Calculated properties

| crystal | symmetry | functional | result |
|---|---|---|---|
| Hf2NbO6 | P42/mnm, #136 | DFT (PBEsol) | density of states within about 0.4 eV of the Fermi level 0.570 states/eV per atom |
| MgCoGe | P4/nmm, #129 | r2SCAN meta-GGA | formation energy -0.23 eV/atom |